{"formula": "wurtzite AlN", "sg": "P63mc", "case": "Pt on Al's site, charge 0, spin 3/2, about C3v symmetry, nucleus: N with 4 Al at 1.88 to 1.90 Å, 4.8 Å from the atom with the most spin, mean of 9 alike", "xc": "DD-PBE0 on HSE06 geometries", "a_iso(¹⁴N) [MHz]": 0.74, "dipolar hyperfine coupling T of ¹⁴N (A∥ = A_iso + 2T) [MHz]": 0.25, "e²Qq/h (¹⁴N) [MHz]": -0.16, "net unpaired spin inside the atomic Voronoi polyhedron [electrons]": 0.012}